DFT results

compound; space group; system; theory; result
SbVSe4; P63/mmc, No. 194; -3.6% biaxial strain in the (0001) plane; PBE+D3(BJ); "cell parameter a 3.407 Å; cell parameter along the c axis 25.46 Å; ρ 6.340 g/cm3; mean nearest-neighbour (NN) spacing 2.635 Å; shortest center-to-vertex distance in the V coordination polyhedron 2.497 Å; first-shell V bond distance (max.) 2.497 Å"
LaYLu2O6; Pm; -1% uniaxial strain along [100]; r2SCAN; "cell parameter a 5.804 Å; b-axis lattice constant 3.648 Å; cell parameter along the c axis 6.545 Å; ρ 8.074 g/cm3; mean nearest-neighbour (NN) spacing 2.241 Å; shortest center-to-vertex distance in the Lu coordination polyhedron 2.118 Å"
Cd3SeTe2; Imm2; +1.5% biaxial strain in the (001) plane; PET-OMat-S+D3(BJ) (machine-learned potential); "total energy per atom referenced to zero strain 1.650 meV per atom; mean in-plane normal stress in the tension-positive convention 0.540 GPa"
cubic barium stannate; -; -0.75% uniaxial strain along [110]; PBEsol; minimum optical phonon frequency ω_min at the Γ point (imaginary modes negative) 124.7 cm⁻¹